First-principles data

TASK run on Ga interstitial near the interface of noncrystalline SiO2 on noncrystalline InGaZnO4 (model 2), interface 2, 0.9 Å into a-InGaZnO4, charge +3: bonded to 5 O, charge +1: bonded to 3 O + 1 Si (remark: one site in one model; shallow levels aren't counted; includes a wider rearrangement of the stack) finished: stable charge with the Fermi level at the VBM of amorphous InGaZnO4 = 3 e, stable charge with the Fermi level at the CBM of amorphous InGaZnO4 = 1 e